First-principles data

| Formula | Space group | System | Functional | Remark | Result | measured |
|---|---|---|---|---|---|---|
| Au1 Hf3 Re2 | P4/mmm, no. 123 | - | r2SCAN | - | modulus of rigidity 72 GPa; Young modulus 191 GPa | - |
| Al2 O6 Sr3 | R-3, no. 148 | - | PBE0 | - | calculated minimum direct energy gap 5.69 eV; calculated SOC-corrected band gap 5.66 eV; mass per unit volume 4.06 g/cm3; energy above the convex hull of competing phases 28 meV atom⁻¹ | Al2 O6 Sr3 (Pa-3): band gap = 6.3 eV |
| (1-21) Fe13 Si2 surface | P-1, no. 2 | - | r2SCAN | - | specific surface energy 2.38 J/m² | - |
| In1 Na1 Sn2 | P212121, no. 19 | - | perturbation theory (r2SCAN) | - | electronic relative permittivity εel provided to AMSET 21.1 | - |
| TlDyTe2 | R-3m | - | HSE06 | 4f levels left out | calculated Eg 1.11 eV | - |
| Hf1 O4 Sn1 | Cmmm, no. 65 | - | HSE06 with spin-orbit coupling | - | DOS effective mass of electrons in the n region 0.38 m0; calculated excess of the smallest direct bandgap over the fundamental bandgap 0.00 eV | - |
| Rh4Zn3Sb | I4/mmm | (114) surface | r2SCAN | - | specific surface energy 1.57 J/m² | - |
| Ge1 In2 Te1 | I-42d, no. 122 | carriers: electrons | HSE06 | - | minimum vertical separation between the two lowest conduction bands near the CBM (HSE06, up to 5 eV) 1.18 eV | - |
| Ho3 Ni2 Sn3 | Cmcm, no. 63 | - | r2SCAN, with independent particles | - | 193 nm k value of the film 2.22; film n at 193 nm 1.55; thickness giving an optical density (OD) of 3 at a wavelength of 193 nm 49 nm | - |
| Ba3 Te7 Th1 | Imm2, no. 44 | temperature: 300, carriers: electrons, doping: 19 | AMSET, without screening, in r2SCAN with spin-orbit coupling | - | μe (AMSET, 300 K) 59 cm²/(V s); n-type Seebeck coefficient S (10¹⁹ cm⁻³, 300 K, AMSET) -287 uV/K; AMSET-calculated power factor (PF) at 300 K, maximised over electron concentration 8.6 μW/(cm K²) | - |
| (02-21) Ba1 Br3 Cs1 surface | R3c, no. 161 | - | r2SCAN+rVV10 | - | specific surface energy 0.29 J/m² | - |
| Al2 Mn1 Si1 | P63/mmc, no. 194 | - | r2SCAN | - | modulus of rigidity 85 GPa; Young modulus 210 GPa | - |
| Bi3ScO6 | R-3 | - | HSE06 | - | calculated minimum direct energy gap 3.62 eV | - |
| B2 Ba1 Ga2 O7 | Cmcm, no. 63 | - | HSE06 | - | calculated Eg 6.04 eV | - |
| 1T-LiTiS2 | P-3m1 | - | r2SCAN+rVV10 | - | formation enthalpy -1.65 eV per atom | - |
| KPd4F12 | Im-3 | - | HSE06 | - | calculated Eg 0.00 eV | - |
| Ag2 S1 Si1 Te3 Zn1 | Cm, no. 8 | - | r2SCANh | - | calculated Eg 1.04 eV | - |
| Ba4SbCl5 | Immm | (001) surface | r2SCAN | - | specific surface energy 0.23 J/m² | - |
| C1 Pb1 Ti1 V1 | P-3m1, no. 164 | - | r2SCAN | the magnetic order is undecided | total magnetic moment per atom 0.00 μ_B/atom | - |
| (112) Ge1 Mg1 Ni1 surface | Pnma, no. 62 | without spin polarization | r2SCAN | - | WF 4.19 eV | - |
| Li2CaHfF8 | I-4 | element: F, site: F2 | the Bethe-Salpeter equation for an X-ray absorption spectrum (on r2SCAN's bands) | at one of F's 2 sites | F K-edge XANES first-peak cross section (BSE) 0.56 Mb | - |
| MgGeP2 | I-42d | - | r2SCANh | - | formation enthalpy -0.41 eV per atom | - |
| Cu1 Hg1 I1 S1 | Pna21, no. 33 | - | r2SCAN+rVV10 | - | mass per unit volume 6.79 g/cm3; energy above the convex hull of competing phases 20 meV atom⁻¹; energy of cohesion 2.61 eV per atom | Cu1 Hg1 I1 S1 (orthorhombic, low-temperature): density = 6.71 g/cm³ |
| Ni2 O8 Pb1 V2 | I41cd, no. 110 | - | HSE06, on the structure from r2SCAN+U, of the electrons alone, at long wavelengths | - | double refraction 0.071; refractive index 2.177 | - |
| CrSbO4 | Cmmm | - | Boltzmann equation in r2SCAN+U | without scattering by spins | ratio of maximum to minimum directional lattice thermal conductivity at 300 K from the Boltzmann transport equation with r2SCAN+U 2.18; lattice thermal conductivity along the least conductive direction at 300 K (BTE, r2SCAN+U) 34.77 W/(m·K); Tr(κph)/3 at 300 K from the phonon Boltzmann equation at the r2SCAN+U level 52.07 W/(m·K); r2SCAN+U direction-averaged lattice thermal conductivity κL for 20 nm grains at 300 K 12.85 W/(m·K) | - |
| ordered ZnSe0.5S0.5 | P-4m2, no. 115 | - | harmonic phonons in HSE06 (as a correction to r2SCAN's) | - | average phonon frequency (HSE06) 181 1/cm; harmonic ZPVE at the HSE06 level 33.7 meV atom⁻¹; HSE06 frequency of the softest primitive-cell-doubling mode (negative values denote imaginary frequencies) 59.2 1/cm; phonon ω_max (HSE06) 322 1/cm | - |
| (001) Ba4 La1 O5 surface | I4/m, no. 87 | - | r2SCAN | - | WF 2.53 eV | - |
| Pd3AgBi | P21/m | gap: HSE06 | PBEsol, with independent particles | - | thickness giving an optical density (OD) of 3 at a wavelength of 193 nm 66 nm; film n at 193 nm 1.48; 193 nm k value of the film 1.64 | - |
| Ba1 Ga2 O7 Sb2 | R32, no. 155 | - | HSE06 | - | formation enthalpy -1.91 eV per atom | - |
| Ni4 O12 P3 | I-42d, no. 122 | temperature: 100, grain: 60 | r2SCAN+U | without scattering by electrons or spins; metallic, and in good metals electrons carry most of the heat; the lattice part leaves out scattering by electrons, so may be too high | r2SCAN+U Boltzmann-transport lattice thermal conductivity κl along the highest-κ direction at 100 K 35.11 W/(m·K); directionally averaged isotopically pure lattice thermal conductivity κ_lat at 100 K from the Boltzmann transport equation with r²SCAN+U 32.02 W/(m·K); r2SCAN+U phonon thermal conductivity in the a direction at 100 K from Boltzmann transport theory 35.11 W/(m·K); b-axis lattice thermal conductivity κl at T = 100 K from Boltzmann transport theory at the r²SCAN+U level 35.11 W/(m·K); κph ∥ c (100 K, BTE, r2SCAN with Hubbard U) 22.60 W/(m·K) | - |
| Pb3Zn3(TeO6)(PO4)2 | P321 | - | HSE06 | - | formation enthalpy -1.72 eV per atom | - |
| TaPt3 | Pmmn | - | anisotropic Eliashberg theory in r2SCAN | - | anisotropic Eliashberg Tc (r2SCAN) 0.7 K | - |